Computed values

When an O atom (neighbours Ga at 1.87 Å (which has 4 O), In at 2.04 Å (5 O), In at 2.19 Å (6 O)) in amorphous phase of In-Ga-Zn-O with 4:2:3 cation stoichiometry (pristine, quenched model 1, 1 eV broadening, energies calibrated against the measured ZnO peak) is calculated with LAK with a full core hole on r2SCAN geometries (remark: such values missed their lab check; a learned potential made the glass), the oxygen K-edge photoabsorption onset (defined by σ reaching 0.25 Mb) is 532.11 eV, the center of mass of the O K-edge XAS spectrum between 528 and 548 eV is 538.47 eV, the oxygen K-edge absorption peak energy (1st of 2 peaks) is 534.3 eV and the energy of the 2nd of 2 peaks in the O K-edge XANES is 537.1 eV.
We ran rev-vdW-DF2//r2SCAN+rVV10 on the reaction O-Hf(NEtMe)3* → O-Hf(NEtMe)(NMeCHMe)* + HNEtMe (hydrogen transfer between ligands; following O-H* + Hf(NEtMe)4 → O-Hf(NEtMe)3* + HNEtMe; the grafted Hf is bonded to one O and one OH of the surface) on α-cristobalite SiO2(101) with 4.9 single silanols per nm² (1.63 nm² cell) (remark: not checked against measurements; other bonds change too) and found that its Eb,rev referenced to the adsorbed products is 0.77 eV and its energetic span of the reaction path, desorption included (largest rise from any state to a later one) is 1.76 eV.
When a Zn substitutional on Hf in Hf1 O4 Si1 [I4₁/amd] (charge -2, atom: Si with 4 O at 1.60 to 1.64 Å, 3.0 Å from the defect) is calculated with r2SCAN, the Si Bader charge q (ground state) is 3.22 e and the Bader charge difference Δq of Si (defective minus pristine crystal) is 0.01 e.
When wurtzite AlN with In on 16.7% of the cation sites ((0001) film at +2% biaxial strain, one quasi-random Al40In8N48 cell) is calculated with r2SCAN (remark: not checked against measurements), the a-axis length is 3.240 Å and the unit-cell parameter c is 5.047 Å.
We ran rev-vdW-DF2 on Al(CH3)3 adsorbed on Al-terminated θ-CuAl2(001) precovered with 15.7 Al per nm² (surface cell area 1.46 nm²) (remark: the surface itself rearranges; an adsorbed state may be short-lived) and found that its nearest-neighbour distance from adsorbate Al to surface Al is 2.67 Å, its nearest surface Al distance from adsorbate C is 2.11 Å and its maximum Al-C bond length within the adsorbate is 2.26 Å.
When OH⁻-mediated Si–O bond scission in the SiO₂ model cluster Si(OH)₃-OSiH₃ in water (1 further explicit water, etchant at 1 mol/L, associative path) is calculated with ωB97M-V/SMD//B3LYP-D4 (remark: this method missed its lab check; with so few waters the separated reactants lie too high, so the etchant seems too reactive), the relative Gibbs energy of the pre-reactive complex (25 °C, separated reactants as zero) is -30.9 kJ/mol, the ΔG‡(TS1) vs. separated reactants (Si–O formation + H transfer, 25 °C) is 17.6 kJ/mol, the free energy of the adduct intermediate relative to the isolated reactants at 25 °C is -24.5 kJ/mol, the Gibbs free energy of TS2 (Si–O bond cleavage) relative to the separated reactants at 25 °C is -0.1 kJ/mol and the G(product complex) − G(separated reactants) at 25 °C is -31.7 kJ/mol.
We ran RPBE//rev-vdW-DF2 on SiH₃SiHSiH₃* decomposition to SiH₃SiH* + SiH₃* on an Si-terminated PtSi(011) slab with axes labelled so that b < a < c (remark: an earlier saddle may be higher) and found that its intrinsic activation energy of the surface step, from the adsorbed reactant is 0.98 eV.
When the reaction Ru(dmbd)(CO)3* + O* → Ru(CH3C(CH)C(CH2)CH3)(CO)3* + OH* on Ru(0001) (dmbd: 2,3-dimethylbutadiene) is calculated with RPBE//rev-vdW-DF2 (remark: a ligand is bound by another atom than usual), the activation barrier from reactants adsorbed at infinite separation is 1.68 eV.
We ran B3LYP-D4/C-PCM with no outer waters on [Cu(C₅HF₆O₂)(H₂O)₂] in aqueous solution (distorted tetrahedral, singlet, ligand bound by 2 carbonyl O; ligand, in any protonation state: hexafluoroacetylacetonate) and found that its max. harmonic vib. freq. is 3838 cm^-1.
We ran r2SCAN-D4//ωB97X-D3(BJ) on gaseous SiMe(OH)3 (name: trihydroxy(methyl)silane) (remark: not checked against measurements) and found that its vertical ionization energy is 10.52 eV and its adiabatic IP is 9.63 eV.
When the recoil ejection of NH from the surface of β-Si₃N₄(0001) covered with OH (6.0 nm⁻²) and NH (6.0 nm⁻²) (single trajectory, recoil energy 11.47 eV, whole NH group kicked along the outward surface normal, 2 N–Si bonds to the surface, group's N atom 1.35 Å below the topmost atom, 1.50 nm² cell, 0 K) is calculated with r2SCAN molecular dynamics, the normal kinetic energy of NH at 4.56 fs is 9.52 eV, the normal kinetic energy of NH at 9.79 fs is 6.35 eV, the normal kinetic energy of NH at 16.07 fs is 3.98 eV, the normal kinetic energy of NH at 22.98 fs is 2.55 eV, the normal kinetic energy of NH at 33.28 fs is 1.61 eV and the normal kinetic energy of NH at 45.3 fs is 1.09 eV.
When gaseous InF(OH) (name: fluoro(hydroxo)indium) is calculated with ωB97M-V//ωB97X-D3(BJ), the energy change on structural relaxation of the cation after vertical ionization is -1.03 eV and the anion relaxation energy (E_relaxed − E_neutral geometry) is -0.49 eV.